PET-OMAD-S (machine-learned potential) gives Ta<sub>2</sub>NbMoC<sub>4</sub> in Cm, no. 8 an incompressibility of 301 GPa.
r²SCAN predicts that TiCrAlC in P63mc has a calculated energy band gap of 0.00 eV.
PET-OMat-S+D3(BJ) (machine-learned potential) gives Sb<sub>4</sub>S<sub>3</sub>Te<sub>3</sub> in C2/m, no. 12 a lowest q = 0 optical phonon frequency ν<sub>opt</sub> (minus sign if imaginary) of -28.02 cm⁻¹.
optB88-vdW gives ScAlN<sub>2</sub> in R-3m, no. 166 (+3% uniaxial strain along [11-20]) a cell volume per atom of 10.1 Å³ per atom.
MACE-MPA-0 (machine-learned potential) gives SnSi<sub>2</sub> in Imm2, no. 44 a cell volume per atom of 25.1 Å³ per atom.
MACE-MPA-0 (machine-learned potential) gives cubic CsPbF<sub>3</sub> in Pm-3m, no. 221 (+1% biaxial strain in the (001) plane) (remark: without LO-TO splitting) a maximum zone-center phonon frequency (no LO-TO splitting) of 141 cm⁻¹.
MACE-MPA-0+D3(BJ) (machine-learned potential) predicts that BaSrTi<sub>2</sub>O<sub>6</sub> in P4/mmm, no. 123 (-1% biaxial strain in the (110) plane) has a cell volume per atom of 12.3 Å³ per atom.
LDA predicts that Cd5Zn5S2Te8 in Cm (+2% biaxial strain in the (100) plane, other dimensions held) (remark: doubtful: the gap is so narrow that the bands may be inverted) has an effective mass of electrons of 0.06 m_e.